First-principles data

Compound  Symmetry  System  Method  Remark  Result
Ca8GaGe2  C2/m  -  DFT (r2SCAN)  -  abs(CQ) for Ge 8.17 MHz; Ge NQR frequency ν_NQR (highest line) 1.27 MHz
aluminium monoxycarbide  R-3m, No. 166  -  r2SCAN + SOC  The undoped crystal's own electrons and holes change the coefficient by 10 μV/K or more up to 10¹⁸ per cm³ at 900 K, and the second set's often at heavier doping and lower temperature too. Those values hang on the gap, and on giving electrons and holes the same relaxation time. r2SCAN usually makes a gap too narrow. HSE06 gives these bands a gap of 1.76 eV  thermoelectric power of the undoped crystal at 600 K with density-of-states scattering -994 uV/K
CuMgVO4  Cmcm  -  GW (G₀W₀@r2SCAN)  -  calculated smallest direct gap 2.52 eV; quasiparticle renormalization factor Z at the VBM 0.62; renormalisation factor Z at the conduction-band minimum 0.67; bandgap calculated with spin–orbit coupling (SOC) 2.33 eV; calculated spin-orbit-corrected direct band-gap energy 2.50 eV
ZrHg2In  P4/mmm, No. 123  -  DFT (r2SCAN)  -  EFG Vzz (Hg) 23.8 ×10²¹ V/m²; mercury electric field gradient (EFG) asymmetry parameter 0.24
Hf3Ta3FeGa2  P-62m, No. 189  -  r2SCAN + SOC  -  μ_orb of Ta (spins ∥ c) -0.007 μB; μ_orb of Fe (spins ∥ c) 0.014 μB; Ta orbital moment for magnetization along the a axis -0.006 μB
Sc2AuAl2  P4/mbm  -  DFT (r2SCAN)  -  EFG Vzz (Au) 7.09 ×10²¹ V/m²; gold electric field gradient (EFG) asymmetry parameter 0.00
zinc metaphosphate  Cc, No. 9  -  DFT (r2SCAN)  -  vibrational contribution to the free energy at 600 K -8 meV/atom
Rb6AlSb3  P21/m, No. 11  n-type conduction  HSE06 + SOC  -  largest ratio of power factor to scattering time at 600 K 8.8 ×10¹⁰ W/(m K² s)